First-principles data

GaAl3Sb4 [Pm, No. 6]
functional: HSE06@PBE
calculated band gap: 1.13 eV

SrGa2B2O7 [R32]
functional: EV93
remark: doubtful
hole mass (harmonic mean over directions): 8.292 m_e

TiPtSTe3 [Pm, No. 6]
functional: OFR2
density of states within about 0.2 eV of the Fermi level: 0.172 states/eV per atom

AgICl6 [Fm-3m, No. 225]
functional: r²SCAN
remark: doubtful: the gap is so narrow that the bands may be inverted
hole mass (harmonic mean over directions): 0.266 m_e

MoPt2-type VPt2 [Immm, No. 71], +2% biaxial strain in (001), no Poisson relaxation
functional: GGA-PBEsol
remark: without LO-TO splitting
highest zone-center phonon frequency: 202 cm-1

TiOsTe [F-43m, No. 216]
functional: r²SCAN
volume: 19.2 Å³/atom

Sc3LiAl2 [P4/mmm, No. 123]
functional: GGA-PBEsol
formation energy: -0.28 eV/atom

alpha-Ti
functional: PET-OMAD-S (machine-learned potential)
bulk modulus: 109 GPa
experiment: bulk modulus 109.4 GPa (isothermal, piston-cylinder compression)